Computed values

cubic ordered AlSb0.75As0.25 [P-43m, No. 215], electrons in the conduction band
functional: r²SCAN + SOC
maximum power factor divided by relaxation time at room temperature: 7.7 ×10¹⁰ W/(m K² s)
maximum power factor divided by relaxation time at 600 K: 32 ×10¹⁰ W/(m K² s)
maximum power factor divided by relaxation time at 900 K: 69 ×10¹⁰ W/(m K² s)

trigonal BiGeTe3 [P-31m, No. 162], electrons in the conduction band
functional: r²SCAN + SOC
remark: The undoped crystal's own electrons and holes change the coefficient by 10 μV/K or more up to 10¹⁸ per cm³ at 300 K, up to 10¹⁹ at 600 K and up to 10¹⁹ at 900 K, and the second set's often at heavier doping and lower temperature too. Those values hang on the gap, and on giving electrons and holes the same relaxation time. r2SCAN usually makes a gap too narrow. HSE06 gives these bands a gap of 0.08 eV
maximum power factor divided by relaxation time at room temperature: 4.6 ×10¹⁰ W/(m K² s)
maximum power factor divided by relaxation time at 600 K: 16 ×10¹⁰ W/(m K² s)
maximum power factor divided by relaxation time at 900 K: 28 ×10¹⁰ W/(m K² s)

trigonal AlSiP [P3m1, No. 156], hole-type charge carriers
functional: HSE06 + SOC
maximum power factor divided by relaxation time at room temperature: 11 ×10¹⁰ W/(m K² s)
maximum power factor divided by relaxation time at 600 K: 29 ×10¹⁰ W/(m K² s)
maximum power factor divided by relaxation time at 900 K: 53 ×10¹⁰ W/(m K² s)

CaO2 [I4/mmm], electrons
functional: r²SCAN + SOC
maximum power factor divided by relaxation time at room temperature: 25 ×10¹⁰ W/(m K² s)
maximum power factor divided by relaxation time at 600 K: 83 ×10¹⁰ W/(m K² s)
maximum power factor divided by relaxation time at 900 K: 140 ×10¹⁰ W/(m K² s)

CuPt-ordered InAs0.5P0.5 [R3m, No. 160], hole-type charge carriers
functional: HSE06 + SOC
maximum power factor divided by relaxation time at room temperature: 8.1 ×10¹⁰ W/(m K² s)
maximum power factor divided by relaxation time at 600 K: 27 ×10¹⁰ W/(m K² s)
maximum power factor divided by relaxation time at 900 K: 51 ×10¹⁰ W/(m K² s)

cubic bismuth(III) carbonate [I213, No. 199], electrons in the conduction band
functional: r²SCAN + SOC
maximum power factor divided by relaxation time at room temperature: 9.6 ×10¹⁰ W/(m K² s)
maximum power factor divided by relaxation time at 600 K: 14 ×10¹⁰ W/(m K² s)
maximum power factor divided by relaxation time at 900 K: 17 ×10¹⁰ W/(m K² s)

monoclinic Tl3BSe3 [P21/m, No. 11], hole-type charge carriers
functional: r²SCAN + SOC
remark: The undoped crystal's own electrons and holes change the coefficient by 10 μV/K or more up to 10¹⁸ per cm³ at 900 K, and the second set's often at heavier doping and lower temperature too. Those values hang on the gap, and on giving electrons and holes the same relaxation time. r2SCAN usually makes a gap too narrow. HSE06 gives these bands a gap of 1.10 eV
maximum power factor divided by relaxation time at room temperature: 6.1 ×10¹⁰ W/(m K² s)
maximum power factor divided by relaxation time at 600 K: 16 ×10¹⁰ W/(m K² s)
maximum power factor divided by relaxation time at 900 K: 27 ×10¹⁰ W/(m K² s)

β-magnesium pyrovanadate, hole-type charge carriers
functional: r²SCAN + SOC
remark: The holes are so heavy that they may hop rather than move in bands, which the calculation assumes
maximum power factor divided by relaxation time at room temperature: 7.1 ×10¹⁰ W/(m K² s)
maximum power factor divided by relaxation time at 600 K: 8.5 ×10¹⁰ W/(m K² s)
maximum power factor divided by relaxation time at 900 K: 8.6 ×10¹⁰ W/(m K² s)

elpasolite-type AlNaRb2F6, electrons in the conduction band
functional: r²SCAN + SOC
maximum power factor divided by relaxation time at room temperature: 2.9 ×10¹⁰ W/(m K² s)
maximum power factor divided by relaxation time at 600 K: 8.2 ×10¹⁰ W/(m K² s)
maximum power factor divided by relaxation time at 900 K: 15 ×10¹⁰ W/(m K² s)

orthorhombic TaCa2Na3O6 [Fddd, No. 70], electrons in the conduction band
functional: r²SCAN + SOC
maximum power factor divided by relaxation time at room temperature: 8.3 ×10¹⁰ W/(m K² s)
maximum power factor divided by relaxation time at 600 K: 16 ×10¹⁰ W/(m K² s)
maximum power factor divided by relaxation time at 900 K: 19 ×10¹⁰ W/(m K² s)

orthorhombic ZnK2Ge2O6 [C2221, No. 20], electrons in the conduction band
functional: HSE06 + SOC
maximum power factor divided by relaxation time at room temperature: 2.7 ×10¹⁰ W/(m K² s)
maximum power factor divided by relaxation time at 600 K: 7.4 ×10¹⁰ W/(m K² s)
maximum power factor divided by relaxation time at 900 K: 14 ×10¹⁰ W/(m K² s)

Cu2SiSeS2 [Imm2], holes
functional: HSE06 + SOC
maximum power factor divided by relaxation time at room temperature: 11 ×10¹⁰ W/(m K² s)
maximum power factor divided by relaxation time at 600 K: 21 ×10¹⁰ W/(m K² s)
maximum power factor divided by relaxation time at 900 K: 31 ×10¹⁰ W/(m K² s)

triclinic AgRb2AsS4 [P-1, No. 2], hole-type charge carriers
functional: r²SCAN + SOC
maximum power factor divided by relaxation time at room temperature: 9.5 ×10¹⁰ W/(m K² s)
maximum power factor divided by relaxation time at 600 K: 14 ×10¹⁰ W/(m K² s)
maximum power factor divided by relaxation time at 900 K: 15 ×10¹⁰ W/(m K² s)

monoclinic NbScS4 [C2/m, No. 12], electrons in the conduction band
functional: r²SCAN + SOC
remark: The undoped crystal's own electrons and holes change the coefficient by 10 μV/K or more up to 10¹⁹ per cm³ at 300 K, up to 10²⁰ at 600 K and up to 10²⁰ at 900 K, and the second set's often at heavier doping and lower temperature too. Those values hang on the gap, and on giving electrons and holes the same relaxation time. r2SCAN usually makes a gap too narrow. HSE06 gives these bands a gap of 0.32 eV
maximum power factor divided by relaxation time at room temperature: 10 ×10¹⁰ W/(m K² s)
maximum power factor divided by relaxation time at 600 K: 26 ×10¹⁰ W/(m K² s)
maximum power factor divided by relaxation time at 900 K: 34 ×10¹⁰ W/(m K² s)

cubic SnF3 [Fm-3m, No. 225], electrons in the conduction band
functional: HSE06 + SOC
maximum power factor divided by relaxation time at room temperature: 12 ×10¹⁰ W/(m K² s)
maximum power factor divided by relaxation time at 600 K: 32 ×10¹⁰ W/(m K² s)
maximum power factor divided by relaxation time at 900 K: 54 ×10¹⁰ W/(m K² s)

tetragonal ordered Hg0.75Cd0.25S [I-42m, No. 121], hole-type charge carriers
functional: r²SCAN + SOC
remark: The undoped crystal's own electrons and holes change the coefficient by 10 μV/K or more up to 10¹⁸ per cm³ at 300 K, up to 10¹⁹ at 600 K and up to 10²⁰ at 900 K, and the second set's often at heavier doping and lower temperature too. Those values, of which some even have their sign reversed, hang on the gap, and on giving electrons and holes the same relaxation time. r2SCAN usually makes a gap too narrow. HSE06 gives these bands a gap of 0.82 eV
maximum power factor divided by relaxation time at room temperature: 13 ×10¹⁰ W/(m K² s)
maximum power factor divided by relaxation time at 600 K: 38 ×10¹⁰ W/(m K² s)
maximum power factor divided by relaxation time at 900 K: 66 ×10¹⁰ W/(m K² s)